Calculated properties

r2SCAN predicts that ClF5 (Cmc21) has a magnetic moment of 0.00 μB per atom.
r2SCAN predicts that LaGa3O3 (R3m) has a magnetic moment of 0.00 μB per atom.
r2SCAN gives Si₃Ti₂Y₂ (No. 14) a magnetic moment of 0.00 μB per atom.
r2SCAN gives MgN₃ScZr (No. 63) a magnetic moment of 0.00 μB per atom.
r2SCAN predicts that Ru₂₇Si₂₆W (No. 221) has a magnetic moment of 0.00 μB per atom.
r2SCAN predicts that As₅Ca₃InW (No. 8) has a magnetic moment of 0.00 μB per atom.
r2SCAN predicts that BaS₆Sb₂Sn (No. 11) has a magnetic moment of 0.00 μB per atom.
r2SCAN+rVV10 gives Te₅VY₂ (No. 2) (remark: the magnetic order is undecided) a magnetic moment of 0.20 μB per atom.